First-principles data

r²SCAN+rVV10 run on α-cristobalite SiO2(101) with 4.9 single silanols per nm², band of the O-H stretch of OH bonded to Hf and Si (one mode per cell) at the reacting site after the step O-H* + Hf(NEt2)4 → O-Hf(NEt2)3* + HNEt2, 1.6 nm² cell (remark: not checked against measurements; the product may have lower forms) finished: out-of-plane IR intensity per cell = 24 km/mol